DFT results

Formula, Space group, Theory, Calculated E_gap [eV]
Hg₃Cd₂Se₅, R3m, PBEsol0, 0.67
In4Te2SeS, R3m, optB88-vdW, 0.26